DFT results

Crystal	Symmetry	Case	Method	Remark	Highest zone-center phonon [cm⁻¹]
rhombohedral AlSc2Na3Sb3H3	R3, rhombohedral	-	GGA-PBEsol	without LO-TO splitting	1514
orthorhombic AlBNSb	Pmm2, orthorhombic	-	HSE	without LO-TO splitting	855
monoclinic WZrS4	Cm, monoclinic	-	GFN1-xTB (tight binding)	doubtful: it relaxed to a cell whose proportions differ from the given one's by over 8%; without LO-TO splitting	370
Pb2SSe	I41/amd	at 2 GPa	HSE	without LO-TO splitting	185
Ba4CaTe5	I4/mmm	+2.4% biaxial strain in the (110) plane	PBE0	without LO-TO splitting	151
orthorhombic GeSi4	Imma, orthorhombic	-	r²SCAN	without LO-TO splitting	508
trigonal ThK2Br6	P-31m, trigonal	+1% uniaxial strain parallel to [11-20]	PET-OMat-S+D3(BJ) (machine-learned potential)	without LO-TO splitting	175
WAs2	C2/m	+3% uniaxial strain along [010], other dimensions held	r²SCAN	without LO-TO splitting	279
tetragonal NbSr2O4	I4/mmm, tetragonal	pressure: 5 GPa	HISS	without LO-TO splitting	681
Ba3Sb2O8	R-3m	-2.4% biaxial strain in the (0001) plane	r²SCAN	without LO-TO splitting	774
Y2LuAlO6	R-3	+2% biaxial strain in the (10-10) plane	r²SCAN	without LO-TO splitting	670
tetragonal Al2Ca3O6	I4/mmm, tetragonal	-	GGA-PBEsol	without LO-TO splitting	760
monoclinic Ga2InBP4	Pm, monoclinic	-	r²SCAN	without LO-TO splitting	625
hexagonal Ga2Pd3Ba	P6/mmm, hexagonal	-	r²SCAN	without LO-TO splitting	212
rhombohedral Ge2GaSbSe5	R3m, rhombohedral	-	rVV10	without LO-TO splitting	216
Sc6Bi2SbS3	C2/m	-1.6% uniaxial strain along [010]	r²SCAN	without LO-TO splitting	302